Simulation summary

- amorphous SiO₂ with 4.1 OH groups/nm², N atom (in C5H15N2Si; bonded to 2 C and Si; accepting an H bond from O) of the adsorbed product of the step O-H* + SiMe2(NMe2)2 → O-SiMe(NMe2)2* + CH4, surface coverage 0.69 nm⁻²: HSE06 ΔSCF on r2SCAN+rVV10 geometries (remark: not checked against measurements; one small patch, and a learned potential made the glass; the surface is metastable, as it has a lower form; the product may have lower forms) change in N 1s binding energy from that of N bonded to one Si and 2 C in bis(dimethylamino)dimethylsilane vapour 0.78 eV